Calculated properties

crystal & symmetry & system & method & IP [eV] & expt. \\
\hline
(001) monoclinic silver carbonate surface & - & film 4.9 angstroms in thickness & GGA-PBEsol & 5.80 & - \\
α-cristobalite SiO2 & P41212 & (100) surface, 10.1 Å film & r2SCAN+D4 & 7.32 & SiO2 (amorphous): ionisation energy 9.4 eV \\
Hg2SeTe & P3m1 & (11-20) surface, 8.8 Å film & r²SCAN & 5.34 & - \\
tetragonal SiS2 & I-42d & (110) surface, 13.4 Å film & HSE & 7.51 & - \\
SnGeO4 & I41md & (110) surface, 6.9 Å film & GGA-PBEsol & 8.07 & - \\
LaCuOS & P4/nmm & (100) surface, 8.0 Å film & GGA-PBE & 3.98 & - \\
KBrF$_{6}$ (potassium hexafluorobromate) & No. 148 & (11$\bar{2}$0)-oriented surface, film 11.3 angstroms in thickness & GGA-PBEsol & 8.53 & - \\
TiS$_{2}$ (titanium disulfide) & No. 194 & atomically thin sheet, number of layers: 4 & rev-vdW-DF2 & 6.43 & - \\